Computed values

| crystal | space group | system | functional | γ_surf [J m-2] |
|---|---|---|---|---|
| ReCoBe | Imma, orthorhombic | (011) face | r²SCAN | 3.02 |
| ThFe4Co | P-6m2, hexagonal | (21-32) face | r²SCAN | 2.09 |